DFT results

formula, case, theory, remark, result
bare C54-TiSi2(001), "As atom (bonded to 3 H, and to Ti of the surface) of intact adsorbed AsH3, coverage 0.64 per nm²", RPBE ΔSCF on r2SCAN+rVV10 geometries, "its lab check passed, but had no case like this; the thin slab distorts; the surface is metastable, as it has a lower form; its calibration, in a metal, may not carry over; at best metastable, as a reacted form is lower", binding energy Eb of the arsenic 3d5/2 level with respect to the Fermi energy after calibration to one experimental line 42.94 eV
gaseous trimethylarsine (AsMe3), "As atom (bonded to 3 C), isolated molecule", HSE06 ΔSCF on r2SCAN+rVV10 geometries, "its lab check passed, but lacked some of these elements; its calibration, in a metal, may not carry over", "As 3d5/2 binding energy (referenced to the vacuum level, calibrated to one measured line) 47.75 eV"
bare Cu(111), "As atom (bonded to 3 H, and to Cu of the surface) of intact adsorbed AsH3, coverage 1.14 per nm²", RPBE ΔSCF on r2SCAN+rVV10 geometries, "its lab check passed, but had no case like this; its calibration, in a metal, may not carry over", binding energy Eb of the arsenic 3d5/2 level with respect to the Fermi energy after calibration to one experimental line 42.68 eV
gaseous tris(dimethylamino)arsine (As(NMe2)3), "As atom (bonded to 3 N), isolated molecule", RPBE ΔSCF on r2SCAN+rVV10 geometries, "its lab check passed, but lacked some of these elements; its calibration, in a metal, may not carry over", "As 3d5/2 binding energy (referenced to the vacuum level, calibrated to one measured line) 48.00 eV"
gaseous arsine (AsH3), "As atom (bonded to 3 H), isolated molecule", PBEsol ΔSCF on r2SCAN+rVV10 geometries, "its lab check passed, but lacked some of these elements; its calibration, in a metal, may not carry over", "As 3d5/2 binding energy (referenced to the vacuum level, calibrated to one measured line) 48.90 eV"
gaseous arsenic trichloride (AsCl3), "As atom (bonded to 3 Cl), isolated molecule", PBEsol ΔSCF on r2SCAN+rVV10 geometries, "its lab check passed, but lacked some of these elements; its calibration, in a metal, may not carry over", "As 3d5/2 binding energy (referenced to the vacuum level, calibrated to one measured line) 51.28 eV"
bare GaAs(110) surface, "surface As atom (bonded to 3 Ga, and to Si of the adsorbate; 0.4 Å below the adsorbate-free surface's top heavy atom) beside reacted SiH2Cl2 (split into ClH2Si (on As) and Cl (on Ga)), coverage 0.74 per nm²", PBEsol ΔSCF on r2SCAN+rVV10 geometries, "its lab check passed, but had no case like this; its calibration, in a metal, may not carry over; other products may be lower", arsenic 3d5/2 ionisation energy referred to the adsorbate-free surface's vacuum level after calibration against a single measured line 46.24 eV
bare InAs(110), surface As atom (bonded to 3 In; level with the surface's top heavy atom; one of 6 alike), PBEsol ΔSCF on r2SCAN+rVV10 geometries, "its calibration, in a metal, may not carry over", "As 3d5/2 binding energy (referenced to the vacuum level, calibrated to one measured line) 45.33 eV"
monoclinic HfO2(-111) hydroxylated to 2.3 bridged and 2.3 terminal OH groups/nm², "As atom (bonded to 3 H, and to Hf of the surface) of intact adsorbed AsH3, coverage 0.76 per nm²", r2SCAN ΔSCF on r2SCAN+rVV10 geometries, "its lab check passed, but had no case like this; its calibration, in a metal, may not carry over", arsenic 3d5/2 ionisation energy referred to the adsorbate-free surface's vacuum level after calibration against a single measured line 48.15 eV
clean Ir(111) surface, "As atom (bonded to 3 Ir of the surface) of reacted AsH3 (split into As (on Ir) and 3 × H (on Ir)), coverage 0.98 per nm²", RPBE ΔSCF on r2SCAN+rVV10 geometries, "its lab check passed, but had no case like this; its calibration, in a metal, may not carry over; other products may be lower", binding energy Eb of the arsenic 3d5/2 level with respect to the Fermi energy after calibration to one experimental line 40.76 eV
"O-precovered Ru(0001) (0.25 ML, hcp sites, 2×2)", "As atom (bonded to 3 H, and to Ru of the surface) of intact adsorbed AsH3, coverage 0.99 per nm²", r2SCAN ΔSCF on r2SCAN+rVV10 geometries, "its lab check passed, but had no case like this; its calibration, in a metal, may not carry over; at best metastable, as a reacted form is lower", binding energy Eb of the arsenic 3d5/2 level with respect to the Fermi energy after calibration to one experimental line 42.36 eV
bare Mo(110), "As atom (bonded to 3 H, and to Mo of the surface) of intact adsorbed AsH3, coverage 0.89 per nm²", PBEsol ΔSCF on r2SCAN+rVV10 geometries, "its lab check passed, but had no case like this; its calibration, in a metal, may not carry over; at best metastable, as a reacted form is lower", binding energy Eb of the arsenic 3d5/2 level with respect to the Fermi energy after calibration to one experimental line 42.39 eV
bare NiAl(110) surface, "As atom (bonded to 3 H, and to Ni of the surface) of intact adsorbed AsH3, coverage 1.08 per nm²", RPBE ΔSCF on r2SCAN+rVV10 geometries, "its lab check passed, but had no case like this; its calibration, in a metal, may not carry over; at best metastable, as a reacted form is lower", binding energy Eb of the arsenic 3d5/2 level with respect to the Fermi energy after calibration to one experimental line 42.60 eV
bare In0.5Ga0.5As(110) surface, surface As atom (bonded to 2 Ga and In; 0.2 Å below the surface's top heavy atom; one of 3 alike), PBEsol ΔSCF on r2SCAN+rVV10 geometries, "its lab check passed, but had no case like this; the alloy is an ordered stand-in; its calibration, in a metal, may not carry over", "As 3d5/2 binding energy (referenced to the vacuum level, calibrated to one measured line) 45.40 eV"
clean CoSi2(111) with the surface stacking sequence Si/Co/Si, "As atom (bonded to 3 H, and to Co of the surface) of intact adsorbed AsH3, coverage 0.91 per nm²", PBEsol ΔSCF on r2SCAN+rVV10 geometries, "its lab check passed, but had no case like this; its calibration, in a metal, may not carry over", binding energy Eb of the arsenic 3d5/2 level with respect to the Fermi energy after calibration to one experimental line 42.49 eV
gaseous triethoxyarsine (As(OEt)3), "As atom (bonded to 3 O), isolated molecule", r2SCAN ΔSCF on r2SCAN+rVV10 geometries, "its lab check passed, but lacked some of these elements; its calibration, in a metal, may not carry over", "As 3d5/2 binding energy (referenced to the vacuum level, calibrated to one measured line) 49.51 eV"